Computed values

PBEsol on HSE06 geometries predicts that a N dopant on an O site in indium gallium zinc oxide (P2/m) (Ga and Zn ordered in rows, charge 0, spin 1/2, on the O site with 2 Ga and 2 Zn at a mean 2.03 Å, about Cs symmetry, nucleus: In with 6 O at 2.14 to 2.22 Å, 3.22 Å from the atom with the most spin) has a ¹¹⁵In nuclear quadrupole coupling constant of 147 MHz and a N↑ − N↓ in the atom's Voronoi cell of -0.001 electrons. HSE06 hybrid DFT gives a Mg dopant on an In site in bixbyite diindium trioxide (Ia-3) (charge 0, spin 1/2, on the In site with 6 O at a mean 2.19 Å, about C2 symmetry, nucleus: In with 5 O at 2.12 to 2.21 Å, 2.51 Å from the atom with the most spin, mean of 2 alike) (remark: a lower, rearranged state exists) a ¹¹⁵In nuclear quadrupole coupling constant of -116 MHz, a η of 0.80, a N↑ − N↓ in the atom's Voronoi cell of -0.001 electrons, an atomic s spin population ρ_s (PAW sphere) of -0.005 electrons, a p contribution to the site's PAW-sphere spin magnetisation of -0.003 electrons and a d-projected spin magnetization within the atom's PAW sphere of 0.005 electrons.